First-principles data

Crystal; Case; Method; Remark; Zr 3d5/2 core-electron binding energy (CEBE) from the adsorbate-free substrate's vacuum level on a scale anchored to one measured line [eV]
hydroxylated monoclinic ZrO2(-111), with 4.5 bridging OH per nm²; "surface Zr atom (bonded to 6 O; 1.8 Å below the adsorbate-free surface's top heavy atom) beside reacted HfCp(NMe2)3 (turned into C11H24HfN3 (with H from the slab, on O)), coverage 0.75 per nm²"; PBEsol ΔSCF on r2SCAN+rVV10 geometries; "its lab check passed, but had no case like this; its calibration, in a metal, may not carry over; other products may be lower; less sure, as electrons probably drifted into a level that the hole pulls down; less sure for a transition metal in a compound"; 185.81